Compound  Case  Theory  Remark  Result
slab of Si(111) whose top-layer atoms are each capped with one H  etch step (*Si)3Si(OCH3) + HCl(g) → (*Si)2SiCl(OCH3) + *SiH (HCl breaking the Si-Si back bond), cell area 1.15 nm²  rev-vdW-DF2//r2SCAN+rVV10  r2SCAN+rVV10 missed its lab check on barriers  activation energy from the adsorbed state 1.68 eV; saddle-point energy relative to the separated-reactant asymptote 1.33 eV; backward activation energy E_a,b 1.45 eV
SiO2(101) (α-cristobalite, 4.9 single silanols/nm²)  reaction O-H* + SiI4 → O-SiI3* + HI (first ligand exchange), cell area 1.63 nm²  HSE06-D3(BJ)//r2SCAN+rVV10  r2SCAN+rVV10 missed its lab check on barriers  activation energy from the adsorbed state 1.10 eV; saddle-point energy relative to the reactant asymptote 0.21 eV; reverse activation barrier E_a,r with respect to the adsorbed products 1.33 eV; effective activation barrier E_eff (maximum height of any state above any preceding state, desorption included) 1.10 eV
GaAs(110) passivated with OH on Ga and H on As, one on each top-layer atom  reaction O-H* + TiCl4 → O-TiCl3* + HCl (first ligand exchange), 1.35 nm² supercell  rev-vdW-DF2//r2SCAN+rVV10  r2SCAN+rVV10 missed its lab check on barriers; a lower path may exist  activation energy from the adsorbed state 0.56 eV; ΔE_TS with reactants at infinite separation as reference -0.40 eV; E_b,rev referenced to the adsorbed products 0.48 eV; ΔE‡_overall, largest rise from any state to a subsequent one, desorption step included 0.56 eV
(0001)-oriented β-Si3N4 with a mixed surface termination of F (6.0 per nm²) and NH (6.0 per nm²)  ligand transfer F* + Si(CH3)3(NMe2) → NMe2* + SiF(CH3)3, which hands NMe2 to a top Si atom (originally bonded to 3 N and 1 F), 1.50 nm² supercell  HSE06-D3(BJ)//r2SCAN+rVV10  r2SCAN+rVV10 missed its lab check on barriers  activation energy from the adsorbed state 2.29 eV; saddle-point energy relative to the separated reactants 1.72 eV; reverse barrier height referenced to the adsorbed products 2.40 eV; max_(i<j) (E_j − E_i) along the reaction path, including desorption 2.29 eV
Si0.5Ge0.5(100)-(2×1), with one H on each dimer atom  etch step (*Si)Si(OH)3 + H2O(g) → *SiH + Si(OH)4(g) (H2O breaking the last Si-Si back bond; once the site has reacted with 2 H2O), at the Si that starts bonded to O at 1.63, O at 1.64, O at 1.64 and Si at 2.35 Å, whose 2.35 Å bond breaks, 1.22 nm² cell  HSE06-D3(BJ)//r2SCAN+rVV10  r2SCAN+rVV10 missed its lab check on barriers; one random arrangement of the alloy  activation energy from the adsorbed state 1.32 eV; saddle-point energy relative to the separated-reactant asymptote 0.91 eV
hydroxylated α-Al2O3 (0001) with a bridging OH density of 15.3 nm⁻²  reaction O-H* + O-Zn(OH)* → (O)2Zn* + H2O (condensation; following O-H* + ZnMe2 → O-ZnMe* + CH4 and then O-ZnMe* + H2O → O-Zn(OH)* + CH4; the grafted Zn is bonded to one O and two OH of the surface), cell area 1.37 nm²  r2SCAN+rVV10  not checked against measurements  E_a 1.08 eV; reverse activation barrier E_a,r with respect to the adsorbed products 0.13 eV
Ge(111) whose top-layer Ge atoms each carry one H  etch step I(g) → I (on the site's own Ge), with none of the surface's bonds parted (the first reaction of I• near the Ge-Ge back bond of (*Ge)3GeI), 1.25 nm² supercell  r2SCAN+rVV10  this method missed its lab check on barriers; a barrierless path may exist; a lower path may exist; another bond may react more easily; its electronic state is in doubt; semilocal DFT tends to lower or remove radicals' barriers; the saddle may be that of another motion  activation energy from the adsorbed state 0.41 eV
clean GaN (11-20)  reaction Mg(C5H5)2(g) → MgC5H5* + C5H5* (dissociative adsorption; MgC5H5 goes to the Ga atom and C5H5 to the N atom) at two top atoms that face each other across a trough (bare Ga and bare N), 1.14 nm² supercell  RPBE//r2SCAN+rVV10  r2SCAN+rVV10 missed its lab check on barriers; a higher saddle may lie on the way; a lower path may exist; crowded by its periodic images; one fragment hasn't reached its own site; the saddle covers only a later part of the step  activation energy from the adsorbed state 2.72 eV; ΔE_TS with reactants at infinite separation as reference 2.76 eV; overall barrier height, largest energy difference between any state and a later, higher one 2.76 eV